monoclinic TbNbO<sub>4</sub> (11-1), top layer O, then Tb / r2SCAN (remark: 4f levels left out) / theoretical E<sub>g</sub>,surf: 4.16 eV
C<sub>7</sub>H<sub>12</sub>Li<sub>2</sub>O<sub>11</sub>S (001) [P-1], top layer 2 H, then a half layer of H and 2 O / r2SCAN+rVV10 / theoretical E<sub>g</sub>,surf: 2.91 eV
K<sub>4</sub>Fe<sub>2</sub>O<sub>5</sub> (100) [P2<sub>1</sub>/c], top layer K, then O / r2SCAN+U / theoretical E<sub>g</sub>,surf: 2.70 eV
Ga<sub>2</sub>SiSe (101) [I-42d], top layer a half layer of Ga, then Se / r2SCAN / theoretical E<sub>g</sub>,surf: 1.12 eV
LaBN<sub>2</sub> (1-10) [P-1], top layer N, then B<sub>2</sub>N / r2SCAN / theoretical E<sub>g</sub>,surf: 1.82 eV
CsCdAuS2 [Cmme], (111) surface, ending in half a plane of Cs over half a plane of Au, half a plane of Cs and Cd / r2SCAN+rVV10 / theoretical E<sub>g</sub>,surf: 2.53 eV
ScGa<sub>3</sub>N<sub>4</sub> (010) [Cm], top layer ScGa<sub>3</sub>N<sub>4</sub>, then ScGa<sub>3</sub>N<sub>4</sub> / r2SCAN / theoretical E<sub>g</sub>,surf: 2.38 eV
GaAl<sub>3</sub>Sb<sub>4</sub> (100) [P-43m], top layer a half layer of Al, then 2 Sb / r2SCAN+rVV10 / theoretical E<sub>g</sub>,surf: 0.77 eV
Ag<sub>3</sub>F<sub>8</sub> (10-1) [P2<sub>1</sub>/c], top layer AgF<sub>3</sub>, then a half layer of F and Ag / r2SCAN / theoretical E<sub>g</sub>,surf: 0.83 eV
Ag<sub>2</sub>PdSnF<sub>8</sub> (010) [P-1], top layer Ag, then F / r2SCAN / theoretical E<sub>g</sub>,surf: 1.33 eV
TaVO<sub>4</sub> (10-1) [P2<sub>1</sub>/c], top layer 2 O, then TaV / r2SCAN+U / theoretical E<sub>g</sub>,surf: 0.95 eV
C10H8O6Zn [C2/c], (11-1) surface, ending in O (out of CO) over half a plane of H, half a plane of H, H, H, C (out of CO) and C / r2SCAN+rVV10 / theoretical E<sub>g</sub>,surf: 2.61 eV